Computed values

Sc3Pd2Ni (space group P4/mmm), -3% uniaxial strain along [110], other dimensions held by r²SCAN → minimum optical phonon frequency ω_min at the Γ point (imaginary modes negative) 76.41 cm^-1
ordered PbSnS1.5Se0.5 (space group Pm) by SOGGA → ΔEf -0.48 eV atom⁻¹
ordered CaHf0.5Zr0.5Sb2 (space group P2/m) by MACE-MPA-0 (machine-learned potential) → ΔEf -0.77 eV atom⁻¹
RhCdAuZn3 (space group I4/mmm) by SOGGA → cell volume per atom 14.9 Å^3/atom
Ti2N (space group P-3m1), +3.6% shear strain between [11-20] and [1-100] by LDA → calculated energy band gap 0.00 eV
KIrS2 (space group R3m) by r²SCAN → total (electronic + ionic) dielectric constant 9.5
HfTiMoPt (space group P4mm) by HSE06 → cell volume per atom 16.8 Å^3/atom
B4PAsSb2 (space group Pmm2), at 12 GPa by B1WC → calculated energy band gap 0.93 eV
Hf2AgIn (space group P4/mmm) by rSCAN → density of electronic states g(E) within roughly 0.2 eV on either side of the Fermi level 0.722 states/eV per atom, average vF 4.088 10⁵ m/s
N (space group P63/mmc), at 1.5 GPa by rev-vdW-DF2 → minimum optical phonon frequency ω_min at the Γ point (imaginary modes negative) 36.41 cm^-1
MgCuP (space group F-43m) by AM05 → calculated smallest valence-to-conduction band gap at the same k-point 0.704 eV
BaCu2GeSe4 (space group I222), +1.5% biaxial strain in the (001) plane by r²SCAN → cell volume per atom 26.6 Å^3/atom
HfTaTi2N4 (space group Pmm2), on the lattice of HfZrTi2N4 by optB86b-vdW → density of electronic states g(E) within roughly 0.2 eV on either side of the Fermi level 0.433 states/eV per atom
Nb2PtS4Se2 (space group P3m1) by r2SCAN+D3(BJ) → ΔEf -0.92 eV atom⁻¹
PtPdSi (space group P4/nmm) by vdW-DF-cx (remark: doubtful: it includes the strain energy of another functional's geometry) → ΔEf -0.60 eV atom⁻¹
Sr3Ca3Pt3AgAu2 (space group C2) by AM05 → cell volume per atom 25.3 Å^3/atom